Computed values

[r²SCAN] Si dangling bond (backed by three O) with added OH near the interface of SiO2 on the polar faces of 4H-SiC, 4.6 Å into the amorphous SiO2 from interface 1, the Si face (0001) of 4H-SiC against SiO2 (remark: one site in one model; shallow levels aren't counted; a lower structure may be missing): charge state stable throughout the bandgap of 4H-SiC = 0.00 e